DFT results

## Fe3Pt13 (Amm2, orthorhombic)
r2SCAN meta-GGA results
B0: 245 GPa

## Lu12RuTa3O28 (C2, monoclinic)
r2SCAN meta-GGA results
G: 91 GPa
Young's modulus E: 229 GPa

## PrAgOSe (P4/nmm, tetragonal)
HSE06 hybrid DFT results
remark: 4f moments left out
magnetic moment per atom: 0.00 μB per atom

## Cd3BeSe4 (I-42m, tetragonal)
HSE06+D3 results
V/N: 24.3 A^3/atom

## Ba2Nb2O7(010) surface (Cmcm, orthorhombic)
r2SCAN meta-GGA results
ionization potential: 7.16 eV

## Ba15TiP48 (P1)
r2SCAN+rVV10 results
V/N: 24.7 A^3/atom

## Zn3BeTe4 (I-42m, tetragonal)
HSE06 hybrid DFT results
calculated VBM–CBM gap: 2.79 eV

## TaNb2C3 (C2/m, monoclinic)
GGA-PBEsol results
V/N: 11.0 A^3/atom